Formula & System & Theory & Remark & Result \\
\hline
electron-impact ion-pair formation from gas-phase CoH$_{2}$ giving CoH⁺ and H⁻ & - & r²SCAN-D4//ωB97X-D3(BJ) & not checked against measurements & thermochemical threshold energy at 0 K 9.77 eV \\
I/Pt(111) with 7.5 I atoms nm⁻² adsorbed on the originally clean surface & 0.80 nm² surface cell & r²SCAN+rVV10 & a rebuilt layer, which a real surface needn't reach; r2SCAN+rVV10's magnetism here may be an artefact & mean Bader charge before the modification (lifted surface Pt bonded to 4 I of the added atoms) -0.06 e; mean Bader charge after the modification (lifted surface Pt bonded to 4 I of the added atoms) -0.02 e \\